Simulation summary

Q: What does B3PW91 give for Sc₂Al₂Na₄Te₅Se₃ (space group Cm, No. 8) (remark: doubtful: it includes the strain energy of another functional's geometry)?
A: The energy of mixing from Na2AlScTe4 and Na2AlScSe4 in the P2/m structure is 19.76 meV/atom.

Q: What does DFT-PBEsol give for Na4Al2Sc2Te3Se5 (space group Cm)?
A: The energy of mixing from Na2AlScTe4 and Na2AlScSe4 in the P2/m structure is 23.28 meV/atom.